{"formula": "AuSbBr4", "sg": "C2/c", "xc": "r2SCAN+rVV10", "main component Vzz of the EFG tensor at Au [×10²¹ V/m²]": -36.9, "gold electric field gradient (EFG) asymmetry parameter": 0.04, "absolute value of eQV_zz/h at the gold nucleus [MHz]": 488, "highest Au NQR frequency [MHz]": 244}
{"formula": "Ag2AuGeSe4", "sg": "I-4", "xc": "r2SCAN+rVV10", "main component Vzz of the EFG tensor at Au [×10²¹ V/m²]": -3.68, "gold electric field gradient (EFG) asymmetry parameter": 0.00, "absolute value of eQV_zz/h at the gold nucleus [MHz]": 48.7, "highest Au NQR frequency [MHz]": 24.4}
{"formula": "Ag1 Au2 Ba8 N1", "sg": "Cmmm", "xc": "r²SCAN", "main component Vzz of the EFG tensor at Au [×10²¹ V/m²]": 2.58, "gold electric field gradient (EFG) asymmetry parameter": 0.11, "absolute value of eQV_zz/h at the gold nucleus [MHz]": 34.1, "highest Au NQR frequency [MHz]": 17.1}
{"formula": "La3Pt7B2", "sg": "R-3m", "xc": "r²SCAN", "main component Vzz of the EFG tensor at B [×10²¹ V/m²]": -0.01}
{"formula": "Au2 In5 Sc4", "sg": "P2/m", "xc": "r²SCAN", "main component Vzz of the EFG tensor at Au [×10²¹ V/m²]": 20.5, "gold electric field gradient (EFG) asymmetry parameter": 0.86, "absolute value of eQV_zz/h at the gold nucleus [MHz]": 272, "highest Au NQR frequency [MHz]": 151}
{"formula": "Au2 Mn1 Zn8", "sg": "Immm", "xc": "r²SCAN", "main component Vzz of the EFG tensor at Au [×10²¹ V/m²]": 13.3, "gold electric field gradient (EFG) asymmetry parameter": 0.06}
{"formula": "Au1 Fe4", "sg": "I4/m", "xc": "r²SCAN", "main component Vzz of the EFG tensor at Au [×10²¹ V/m²]": 16.6, "gold electric field gradient (EFG) asymmetry parameter": 0.00, "absolute value of eQV_zz/h at the gold nucleus [MHz]": 219, "highest Au NQR frequency [MHz]": 110}
{"formula": "LaHgGe", "sg": "C2/m", "xc": "r²SCAN", "main component Vzz of the EFG tensor at Hg [×10²¹ V/m²]": 10.1, "mercury electric field gradient (EFG) asymmetry parameter": 0.70}
{"formula": "Pd5IrSe12", "sg": "C2/m", "xc": "r2SCAN+rVV10", "main component Vzz of the EFG tensor at Ir [×10²¹ V/m²]": 11.9, "iridium electric field gradient (EFG) asymmetry parameter": 0.01, "absolute value of eQV_zz/h at the iridium nucleus [MHz]": 235, "highest Ir NQR frequency [MHz]": 118}
{"formula": "C1 In1 Ir1 Sr2", "sg": "P4/mmm", "xc": "r²SCAN", "main component Vzz of the EFG tensor at Ir [×10²¹ V/m²]": -77.7, "iridium electric field gradient (EFG) asymmetry parameter": 0.00}
{"formula": "Br6 Ca1 Hg2", "sg": "C2/c", "xc": "r2SCAN+rVV10", "main component Vzz of the EFG tensor at Hg [×10²¹ V/m²]": 17.4, "mercury electric field gradient (EFG) asymmetry parameter": 0.39}
{"formula": "Au1 Ba2 Si3", "sg": "Fddd", "xc": "r²SCAN", "main component Vzz of the EFG tensor at Au [×10²¹ V/m²]": 49.0, "gold electric field gradient (EFG) asymmetry parameter": 0.03, "absolute value of eQV_zz/h at the gold nucleus [MHz]": 648, "highest Au NQR frequency [MHz]": 324}
{"formula": "Ag1 Sr5 Zn2", "sg": "I4/mcm", "xc": "r²SCAN", "main component Vzz of the EFG tensor at Ag [×10²¹ V/m²]": -5.43, "silver electric field gradient (EFG) asymmetry parameter": 0.01, "main component Vzz of the EFG tensor at Zn [×10²¹ V/m²]": 1.83, "zinc electric field gradient (EFG) asymmetry parameter": 0.65, "absolute value of eQV_zz/h at the zinc nucleus [MHz]": 5.40, "highest Zn NQR frequency [MHz]": 1.51}
{"formula": "Al2 Co2 Ir1 Mn2 Rh1", "sg": "P-4m2", "xc": "r²SCAN", "main component Vzz of the EFG tensor at Ir [×10²¹ V/m²]": 0.72, "iridium electric field gradient (EFG) asymmetry parameter": 0.00, "absolute value of eQV_zz/h at the iridium nucleus [MHz]": 14.2, "highest Ir NQR frequency [MHz]": 7.08}
{"formula": "CmPt2Sn", "sg": "P63/mmc", "xc": "r²SCAN", "main component Vzz of the EFG tensor at Pt [×10²¹ V/m²]": -3.80, "platinum electric field gradient (EFG) asymmetry parameter": 0.05}
{"formula": "Cu1 Ir2 Mg1", "sg": "C2/m", "xc": "r²SCAN", "main component Vzz of the EFG tensor at Ir [×10²¹ V/m²]": 5.87, "iridium electric field gradient (EFG) asymmetry parameter": 0.88}
{"formula": "Pd3AuB", "sg": "Amm2", "xc": "r²SCAN", "main component Vzz of the EFG tensor at Au [×10²¹ V/m²]": 5.28, "gold electric field gradient (EFG) asymmetry parameter": 0.60, "absolute value of eQV_zz/h at the gold nucleus [MHz]": 69.8, "highest Au NQR frequency [MHz]": 36.9}
{"formula": "Ga2 Ir4 Sc1 Zn1", "sg": "P4/mmm", "xc": "r²SCAN", "main component Vzz of the EFG tensor at Ir [×10²¹ V/m²]": -3.33, "iridium electric field gradient (EFG) asymmetry parameter": 0.24}
{"formula": "BiAuO2", "sg": "P21/m", "xc": "r²SCAN", "main component Vzz of the EFG tensor at Au [×10²¹ V/m²]": -35.9, "gold electric field gradient (EFG) asymmetry parameter": 0.05}
{"formula": "Mo1 Pd6 Pt1", "sg": "Amm2", "xc": "r²SCAN", "main component Vzz of the EFG tensor at Pt [×10²¹ V/m²]": 8.28, "platinum electric field gradient (EFG) asymmetry parameter": 0.75}
{"formula": "Fe5 Ir1", "sg": "Cmmm", "xc": "r²SCAN", "main component Vzz of the EFG tensor at Ir [×10²¹ V/m²]": 3.47, "iridium electric field gradient (EFG) asymmetry parameter": 0.30, "absolute value of eQV_zz/h at the iridium nucleus [MHz]": 68.4, "highest Ir NQR frequency [MHz]": 34.7}
{"formula": "Al4 Ge2 Ir1 Y1", "sg": "R-3m", "xc": "r²SCAN", "main component Vzz of the EFG tensor at Ir [×10²¹ V/m²]": -25.6, "iridium electric field gradient (EFG) asymmetry parameter": 0.00, "absolute value of eQV_zz/h at the iridium nucleus [MHz]": 504, "highest Ir NQR frequency [MHz]": 252}
{"formula": "Sc3ZrPt4", "sg": "I4/mmm", "xc": "r²SCAN", "main component Vzz of the EFG tensor at Pt [×10²¹ V/m²]": 1.83, "platinum electric field gradient (EFG) asymmetry parameter": 0.75}
{"formula": "Pt2 Sc1 Sn1", "sg": "Pmmn", "xc": "r²SCAN", "main component Vzz of the EFG tensor at Pt [×10²¹ V/m²]": -2.54, "platinum electric field gradient (EFG) asymmetry parameter": 0.60}
{"formula": "Ag2 Ir1 Mg4", "sg": "R-3m", "xc": "r²SCAN", "main component Vzz of the EFG tensor at Ir [×10²¹ V/m²]": -5.20, "iridium electric field gradient (EFG) asymmetry parameter": 0.00, "absolute value of eQV_zz/h at the iridium nucleus [MHz]": 103, "highest Ir NQR frequency [MHz]": 51.3}
{"formula": "Cu3 Ir1 Pt4", "sg": "I4/mmm", "xc": "r²SCAN", "main component Vzz of the EFG tensor at Ir [×10²¹ V/m²]": -2.01, "iridium electric field gradient (EFG) asymmetry parameter": 0.00, "absolute value of eQV_zz/h at the iridium nucleus [MHz]": 39.7, "highest Ir NQR frequency [MHz]": 19.9, "main component Vzz of the EFG tensor at Pt [×10²¹ V/m²]": 5.24, "platinum electric field gradient (EFG) asymmetry parameter": 0.58}
{"formula": "Ir1 Nb1 P1", "sg": "P-62m", "xc": "r²SCAN", "main component Vzz of the EFG tensor at Ir [×10²¹ V/m²]": -14.3, "iridium electric field gradient (EFG) asymmetry parameter": 0.21}
{"formula": "Au1 In1 Te3 Zr1", "sg": "Cmcm", "xc": "r2SCAN+rVV10", "main component Vzz of the EFG tensor at Au [×10²¹ V/m²]": 3.31, "gold electric field gradient (EFG) asymmetry parameter": 0.44, "absolute value of eQV_zz/h at the gold nucleus [MHz]": 43.8, "highest Au NQR frequency [MHz]": 22.6}
{"formula": "Au1 Ir1 Zn2", "sg": "Cmmm", "xc": "r²SCAN", "main component Vzz of the EFG tensor at Ir [×10²¹ V/m²]": 16.7, "iridium electric field gradient (EFG) asymmetry parameter": 0.63, "absolute value of eQV_zz/h at the iridium nucleus [MHz]": 329, "highest Ir NQR frequency [MHz]": 175, "main component Vzz of the EFG tensor at Au [×10²¹ V/m²]": -25.2, "gold electric field gradient (EFG) asymmetry parameter": 0.26}
{"formula": "As1 Ba5 Ga2", "sg": "I4/mcm", "xc": "r²SCAN", "main component Vzz of the EFG tensor at Ga [×10²¹ V/m²]": -4.32, "gallium electric field gradient (EFG) asymmetry parameter": 0.58, "absolute value of eQV_zz/h at the gallium nucleus [MHz]": 17.9, "highest Ga NQR frequency [MHz]": 9.42}
{"formula": "As2 Au1 Nd1", "sg": "Pnma", "xc": "r²SCAN", "main component Vzz of the EFG tensor at Au [×10²¹ V/m²]": 11.2, "gold electric field gradient (EFG) asymmetry parameter": 0.00, "absolute value of eQV_zz/h at the gold nucleus [MHz]": 148, "highest Au NQR frequency [MHz]": 74.2}
{"formula": "Au2 Cu2 Zn3", "sg": "R-3m", "xc": "r²SCAN", "main component Vzz of the EFG tensor at Au [×10²¹ V/m²]": 2.81, "gold electric field gradient (EFG) asymmetry parameter": 0.00}